Computed values

With ωB97M-V//r²SCAN+rVV10, we obtain for the reaction O-H* + HfCp(NMe2)3 → O-Hf(C5H5)(NMe2)2* + HNMe2 (HfCp(NMe2)3 = (cyclopentadienyl)tris(dimethylamido)hafnium) at a full inhibitor layer of methanesulfonic acid (bound by MeSO3H + OH* → CH3SO3* + H2O; 4.2 per nm²) on amorphous HfO₂ with 6.7 OH per 100 Å² of surface (lateral cell area: 1.19 nm²) (remark: not checked against measurements; a product has no bond to the surface, and might desorb; a surface atom is drawn up, over an unknown barrier; one patch of a glass that a learned potential made) a reaction energy to the adsorbed products, relative to the separated reactants of 0.27 eV and a ΔE, separated reactants → separated products of 0.47 eV.
Calculations on a Zn atom (neighbours O at 1.89, 1.93 and 1.97 Å; nearest metal Zn at 2.81 Å; 2.72 Å from the defect) at an O vacancy (charge +2; the missing O was bonded to 1 In and 3 Zn; nearest metals Zn at 2.0 Å, Zn at 2.2 Å, In at 2.4 Å, Zn at 2.7 Å and Zn at 3.3 Å) in amorphous In-Zn oxide (In:Zn = 1:2) with r²SCAN (remark: not checked against measurements; a learned potential made the glass; includes a lasting rearrangement of the glass; without the cell's charged background, about 0.2 eV higher per unit of positive charge; with the core hole its sign may differ) yield a Zn 1s binding energy shift in the initial-state approximation, relative to the Zn mean in the pristine film of 0.84 eV and an initial-state chemical shift of the Zn 1s XPS binding energy from the same atom's defect-free value of 0.80 eV.
With HSE06 + Boltzmann transport with a constant mean free path, we obtain for Mg₂Rh₅GeB₂ (space group P4/mbm) (structure optimized with r2SCAN) (remark: the same calculation in r2SCAN missed its lab check) a weak-field ordinary Hall coefficient at 295 K with the magnetic field along the a axis of 11.2 ×10⁻¹⁰ m³/C, a 295 K low-field ordinary Hall coefficient (B along c, electrons negative, holes positive) of 14.3 ×10⁻¹⁰ m³/C and a 295 K ordinary Hall coeff. (low field, avg. over directions, − for electrons, + for holes) of 12.2 ×10⁻¹⁰ m³/C.
Calculations on the aqueous conversion of [WO2(C3H2O4)(OH)(H2O)]⁻ (octahedral, singlet, ligand bound by 2 carboxyl O) to [WO2(C3H3O4)(OH)2(H2O)]⁻ (octahedral, singlet, ligand bound by 1 carboxyl O, protonated at carboxyl O) (balanced by liquid water; ligand, in any protonation state: malonate) with ωB97M-V/SMD//B3LYP-D4 with 12 explicit outer waters and a learned potential's vibrations (remark: not checked against measurements; unsure by about 10 kJ/mol) yield a change in standard Gibbs free energy at 25 °C of 24.0 kJ/mol.
With r²SCAN+rVV10, we obtain for the reaction O-H* + SiH2(NEt2)2 → O-SiH2(NEt2)* + HNEt2 (SiH2(NEt2)2 = bis(diethylamino)silane) at a full inhibitor layer of (dimethylamino)trimethylsilane (bound by SiMe3(NMe2) + H* → SiC3H9* + C2H7N; 2.8 per nm²), less one molecule per cell, on amorphous SiO₂ with 4.1 OH per 100 Å² of surface (lateral cell area: 1.45 nm²) (remark: not checked against measurements; one patch of a glass that a learned potential made; the slab has a lower form) an apparent barrier (transition state vs. separated reactants) of -0.17 eV, an activation barrier from the adsorbed state of 0.55 eV, a change in transition-state energy on inhibition, inhibited minus uninhibited, most favourable site on each surface of 0.71 eV, a reaction energy to the adsorbed products, relative to the separated reactants of -1.06 eV and a ΔE, separated reactants → separated products of -0.65 eV.
With r²SCAN+rVV10, we obtain for one Ar atom in Ta₂O₅ with an amorphous structure (transition state at a single cell's bottleneck: centre to nearest atom of the empty glass 1.35 Å, ring composition 5 Ta and 5 O, shortest guest–glass separation Ar···O 2.48 Å) (remark: a learned potential made the glass; bonds of the glass change) a highest harmonic vibrational wavenumber of the guest in the rigid glass of 320 cm-1 and a harmonic wavenumber ν̃ of the 2nd highest guest mode in a rigid glass matrix of 290 cm-1.
Calculations on Ta(NMe2)5 adsorbed on bare NiAl(110) (molecular adsorbate, areal density 1.08 nm⁻²) with vdW-DF2 (remark: the same calculation in r2SCAN+rVV10 missed its lab check) yield an E_ads (negative for stable adsorption) of -0.86 eV.
Calculations on iron at an interstitial site in ordered In₀.₁₂₅Al₀.₈₇₅N (space group Cm) (ordered alloy) with DD-RSH-CAM (remark: a lower state may be missing; this method missed its lab check on levels) yield a ZPL energy for hole capture by the +1 charge state of 3.01 eV, a relaxation energy for hole capture in charge state +1 of 0.62 eV, a peak emission energy E_em for hole capture at charge +1 (if radiative) of 2.39 eV and a PL band width W(300 K) for hole capture by the +1 state of 0.62 eV.
Calculations on the complex formed by copper replacing zinc and a zinc vacancy in zincite (zinc monoxide) (charge -1, spin 1, about Cs symmetry, nucleus: Cu with 4 O at 1.82 to 1.93 Å, part of the defect and with the most spin) with PBEsol on HSE06 geometries (remark: transition-metal guests' couplings missed their lab check; the orbital term is left out, and may be large) yield an anisotropic part (A∥ − A_iso)/2 of the ⁶³Cu hyperfine interaction of 9.58 MHz.
With HSE06 on r²SCAN geometries, we obtain for an O atom (of a hydroxyl; neighbours Zn at 2.02 Å (which has 4 O), Zn at 2.11 Å (5 O), Zn at 2.12 Å (4 O); H at 0.968 Å; 0.97 Å from the defect) at interstitial H (charge +1; as a hydroxyl; nearest metals Zn at 2.3 Å, Zn at 2.4 Å, Zn at 2.5 Å, Zn at 2.7 Å and Zn at 2.7 Å) in amorphous Ga-Zn oxide (Ga:Zn = 1:5) (remark: such values missed their lab check; a learned potential made the glass; includes a lasting rearrangement of the glass) a C_Q(¹⁷O) of -6.32 MHz and an electric field gradient asymmetry parameter of 0.57.
With r²SCAN-D4//ωB97X-D3(BJ), we obtain for the gas-phase dissociation SnH2(iPr) → SnH(iPr) + H (remark: not checked against measurements) a bond dissociation energy D_0 of 2.15 eV.
With rev-vdW-DF2, we obtain for the reaction Rh(C2H4)(Cp)* → Rh(C2H4)* + (Cp)* on Rh(111) (remark: this method missed its lab check; DFT didn't follow the whole path) an energy barrier for the surface reaction from the adsorbed initial state of 0.09 eV.
Calculations on a surface Si atom (bonded to H and 3 Si; 1.5 Å below the adsorbate-free surface's top heavy atom) beside reacted SiHMe3 (split into C3H9FSi (with F from the slab, with no bond to the surface) and H (on Si)) on Si(100)-(2×1), with one F on each dimer atom (coverage 0.85 per nm²) with r²SCAN+rVV10 (remark: other products may be lower) yield a length of the Si–H bond of 1.49 Å, a minimum Si–Si bond length of 2.35 Å and a longest Si–Si bond length of 2.41 Å.
Calculations on a Zn atom (bonded to 4 O at 1.93 to 2.01 Å) (the higher in coupling of 2 such) in amorphous multicomponent oxide with In, Ga and Zn cations in a mole ratio of 5:1:6 (quenched, defect-free, sample ID 1) with LAK on r²SCAN geometries (remark: such values missed their lab check; a learned potential made the glass) yield a ⁶⁷Zn quadrupolar coupling constant C_Q of 27.4 MHz.
Calculations on an O atom (of a hydroxyl; neighbours Ga at 2.08 Å (which has 5 O), Zn at 2.11 Å (4 O), In at 2.19 Å (5 O); H at 0.973 Å; 0.97 Å from the defect) at an O vacancy holding two H (charge +2; as one H on metal and a hydroxyl; the missing O was bonded to 2 In and 1 Ga; nearest metals Ga at 1.8 Å, In at 2.1 Å, In at 3.0 Å, Ga at 3.7 Å and Ga at 3.7 Å) in amorphous InGaZnO4 with HSE06 on r²SCAN geometries (remark: such values missed their lab check; a learned potential made the glass) yield a C_Q(¹⁷O) of -5.85 MHz and an electric field gradient asymmetry parameter of 0.52.
With RPBE on r²SCAN geometries, we obtain for Wᵢ diffusion in titanium(III) nitride (space group Fm3̄m) (remark: not checked against measurements) a 3D migration barrier of 1.24 eV and a solution energy at the highest saddle point, relative to bulk W of 12.11 eV.